DFT results

r2SCAN+SOC gives Sr4Pd3Au5Sn2Ge6 (Fmm2) (remark: doubtful: it includes the strain energy of another functional's geometry) an energy of mixing from Sr2Pd4SnGe3 and Sr2Au4SnGe3 in the P-4m2 structure of -0.207 meV/atom.
HSE06 hybrid DFT predicts that Sr2Pd3AuSnGe3 (Cm) (remark: doubtful: it includes the strain energy of another functional's geometry) has an energy of mixing from Sr2Pd4SnGe3 and Sr2Au4SnGe3 in the P-4m2 structure of -0.030 meV/atom.